{"formula": "gas-phase dissociative electron attachment e⁻ + MgCl(NHtBu) → Mg(NHtBu)⁻ + Cl", "xc": "PBE0-D3(BJ)//ωB97X-D3(BJ)", "remark": "not checked against measurements", "thermochemical threshold energy at 0 K [eV]": 3.71}
{"formula": "a free-standing (101) film of 6 cation layers cut from tetragonal (P42/nmc) Hf0.5Zr0.5O2", "case": "indexed on a 3.6 × 3.6 × 5.2 Å cell, Hf and Zr in alternate planes, bare", "xc": "r2SCAN+rVV10", "remark": "not checked against measurements", "spacing between cation layers 1 and 2 (counted from the surface, mean of both faces) [Å]": 2.890, "spacing between cation layers 2 and 3 (counted from the surface, mean of both faces) [Å]": 2.938, "spacing between cation layers 3 and 4 (counted from the surface, mean of both faces) [Å]": 2.939}
{"formula": "clean Ge(111)-2×2 with adatoms", "case": "reaction SiH3CH3(g) → SiH2CH3* + H* (dissociative adsorption; SiH2CH3 goes to the Ge rest atom and H to the Ge adatom) at an adatom and the nearest rest atom (bare Ge and bare Ge), 1.66 nm² cell", "xc": "HSE06-D3(BJ)//r2SCAN+rVV10", "remark": "r2SCAN+rVV10 missed its lab check on barriers; a lower path may exist", "activation barrier (from the adsorbed state) [eV]": 0.78, "transition-state energy (relative to the separated reactants) [eV]": 0.38, "reverse barrier [eV]": 1.57, "overall barrier (largest rise from any state to a later one) [eV]": 0.78}
{"formula": "wurtzite-structure AlN with 33.3% of its cation sites occupied by Gd", "case": "zero stress, single Al32Gd16N48 SQS, homogeneous polarization switching via the nonpolar h-BN-like phase", "xc": "r2SCAN+rVV10", "remark": "4f levels left out", "volume per cation site (at the transition state) [Å³]": 25.13, "c/a ratio (at the transition state)": 1.324, "computed band gap (at the transition state) [eV]": 1.62}
{"formula": "H/GaN(0001)", "case": "reaction Al(CH3)3(g) + H* → Al(CH3)2* + CH4(g) (exchange with a surface group; the molecule's C atom bonds to the surface group's H atom, and the rest of the molecule stays on the surface) at a surface Ga atom, 3/4 ML H, 1.05 nm² supercell", "xc": "RPBE//r2SCAN+rVV10", "remark": "not checked against measurements; other bonds change too", "activation barrier (from the start of the path) [eV]": 1.73, "transition-state energy (relative to the separated reactants) [eV]": 1.46, "reverse barrier (from the adsorbed products) [eV]": 2.31}
{"formula": "F on O's site in amorphous Ga-Zn oxide (Ga:Zn = 2:1)", "case": "at an O site originally bonded to Ga at 1.89 Å, Ga at 1.93 Å, Ga at 1.96 Å, Fermi level at the conduction band minimum, against ½F2 and ½O2", "xc": "DFT-r2SCAN", "remark": "a learned potential made the glass; not checked against measurements; one site in one model; includes a lasting rearrangement of the glass", "formation energy (charge -1) [eV]": -0.32}
{"formula": "clean TiN(100)", "case": "bis(ethylbenzene)molybdenum adsorbed on a full inhibitor layer of trimethoxy(propyl)silane (bound by Si(nPr)(OMe)3 → SiC5H13O2* + CH3O*; 1.7 per nm²), cell footprint 1.78 nm²", "xc": "r2SCAN+rVV10", "remark": "not checked against measurements", "molecular adsorption energy (negative if bound) [eV]": -0.63}
{"formula": "wurtzite AlN(0001) film sandwiched between two Al(001) electrodes under short-circuit boundary conditions", "case": "8 cation planes in the film, lattice mismatch taken up by straining the fcc aluminum, sharp-interface monodomain model", "xc": "r2SCAN+rVV10", "remark": "not checked against measurements", "mean out-of-plane polar cation-anion offset in the bulk [Å]": 0.59}
{"formula": "amorphous Al2O3 with 7.2 OH per nm², carrying the product of O-H* + MoOCl4 → O-MoOCl3* + HCl", "case": "H2 adsorbed, 1.11 nm² cell, gas at 10 Pa", "xc": "transition-state theory on rev-vdW-DF2//r2SCAN+rVV10", "remark": "not checked against measurements; one patch of a glass that a learned potential made; the slab has a lower form", "log10 of the equilibrium fractional coverage by the intact molecule, ignoring reactions (250 °C)": -8.3}
{"formula": "bare, unpassivated (001) surface of the C54 polymorph of TiSi2", "case": "N atom (bonded to 2 C and Si, and to Ti of the surface; one of 2 alike) of intact adsorbed SiH2(NEt2)2, at a coverage of 0.64/nm²", "xc": "r2SCAN ΔSCF on r2SCAN+rVV10 geometries", "remark": "its lab check passed, but had no case like this; the thin slab distorts; the surface is metastable, as it has a lower form; partly dissociated, with a bond stretched by over 18%", "core-level N 1s binding energy (from the Fermi level, calibrated to one measured line) [eV]": 398.26}
{"formula": "3-atom Ag cluster on the clean buckled-dimer Si(100)-p(2×2) surface", "case": "unreacted with the surface", "xc": "DFT-PBEsol", "remark": "the same calculation in r2SCAN+rVV10 missed its lab check; may include a change of the surface itself; the heaped form may be barely stable, or a saddle", "energy of the heaped or upright form less the flat-lying form [eV]": 1.27}
{"formula": "dissociation of ReBr2⁻ into ReBr⁻ and Br in the gas phase", "xc": "ωB97M-V//ωB97X-D3(BJ)", "remark": "not checked against measurements", "dissociation energy at 0 K [eV]": 4.46}